[DFT (LDA)] Sr2TeBr2 [P-3m1], Se(Br), sublattice concentration 1/12: cell spin magnetic moment = 0.999 μ_B, largest local spin magnetic moment μ_spin = 0.248 μ_B